DFT results

Nb2O5 (amorphous), reaction Nb-O + HF → Nb-F + H-O of one molecule with one Nb-O bond, at one 1.9 Å bond picked as typical, with the attacked Nb bonded to 6 O, and the leaving O to 3 Nb at angles of 106° and 131° to the bond | r²SCAN+rVV10 (remark: a learned potential made the glass) | theoretical Γ-point band gap of the cell before the molecule is introduced 3.10 eV | theoretical band gap E_g of the simulation cell (Γ point, pre-reactive complex) 3.11 eV